Task: estimate the rev-vdW-DF2 result for Ti(CH3CH(CH3)O)(CH3C(CH3)O) adsorbed on Si-terminated C54-TiSi2(111).
Answer: shortest bond from adsorbate Ti to surface Si 2.67 Å, shortest bond from adsorbate Ti to surface Ti 3.11 Å, shortest bond from adsorbate C to surface Si 2.02 Å, C-C bond length within the adsorbate 1.52 Å, longest Ti-O bond length within the adsorbate 1.81 Å and C-O bond length within the adsorbate 1.42 Å